Calculated properties

DFT (r2SCAN) predicts that Mo<sub>2</sub>N<sub>3</sub> (#193) has a crystal density of 7.78 g cm⁻³, a cohesive energy per atom of 5.63 eV atom⁻¹ and a density of states at the Fermi level of 0.04 per eV per atom.
r2SCAN+rVV10 predicts that SrZnPF (#129) has a crystal density of 4.71 g cm⁻³, an energy relative to the most stable decomposition products of -14 meV per atom and a cohesive energy per atom of 4.15 eV atom⁻¹.
r2SCAN+rVV10 predicts that Ga<sub>38</sub>As<sub>33</sub> (#157) (no spin) has a crystal density of 5.27 g cm⁻³, a cohesive energy per atom of 3.39 eV atom⁻¹ and a density of states at the Fermi level of 0.176 per eV per atom.
DFT (r2SCAN) gives CsScAu<sub>2</sub>Sb<sub>2</sub> (#194) a crystal density of 7.73 g cm⁻³, an energy relative to the most stable decomposition products of -5 meV per atom, a cohesive energy per atom of 3.47 eV atom⁻¹ and a density of states at the Fermi level of 0.26 per eV per atom.